First-principles data

Crystal, Symmetry, Case, Method, Result
BiGa(BO3)2, R-3, Be on B's site, "the study of a defect (r2SCAN, against HSE06's band edges, with one trapped carrier's self-interaction removed)", "defect's formation energy in mid-gap, under the growth that favours it 0.13 eV"
ordered MgTe0.25Se0.75, No. 221, interstitial H atom (H_i), "the study of a defect (r2SCAN+rVV10, against HSE06's band edges)", "defect's formation energy in mid-gap, under the growth that favours it 1.59 eV"
Mg3RuI8, P63mc, Li on Mg's site, "the study of a defect (r2SCAN+rVV10, against HSE06's band edges)", "defect's formation energy in mid-gap, under the growth that favours it -0.43 eV"
Be2PoTe, No. 33, As dopant on a Te site (As_Te), "the study of a defect (r2SCAN, against HSE06's band edges)", "defect's formation energy in mid-gap, under the growth that favours it -0.40 eV"
NbTeSeI2, P1, interstitial H, "the study of a defect (r2SCAN+rVV10, against HSE06's band edges)", "defect's formation energy in mid-gap, under the growth that favours it 1.42 eV"
zinc disulfide (ZnS2), No. 205, interstitial H atom (H_i), "the study of a defect (r2SCAN, against HSE06's band edges)", "defect's formation energy in mid-gap, under the growth that favours it 1.17 eV"
ordered Ga0.25Al0.75Sb0.5As0.5, No. 5, interstitial H atom (H_i), "the study of a defect (r2SCAN+rVV10, against HSE06's band edges)", "defect's formation energy in mid-gap, under the growth that favours it 1.48 eV"
beta-germanium diselenide, -, As dopant on a Se site (As_Se), "the study of a defect (r2SCAN+rVV10, against HSE06's band edges)", "defect's formation energy in mid-gap, under the growth that favours it 1.06 eV"
CuIn2PSe2, I-4m2, interstitial H, "the study of a defect (r2SCAN+rVV10, against HSE06's band edges)", "defect's formation energy in mid-gap, under the growth that favours it 1.45 eV"
Mo2SiSe2S4, No. 14, interstitial H atom (H_i), "the study of a defect (r2SCAN+rVV10, against HSE06's band edges)", "defect's formation energy in mid-gap, under the growth that favours it 1.72 eV"
Mg2TaBO6, Pnma, interstitial F, "the study of a defect (r2SCAN, against HSE06's band edges)", "defect's formation energy in mid-gap, under the growth that favours it 3.34 eV; mid-gap cost of interstitial F from its element 0.03 eV"
YZnAsO, R-3m, interstitial H, "the study of a defect (r2SCAN, against HSE06's band edges)", "defect's formation energy in mid-gap, under the growth that favours it 0.40 eV"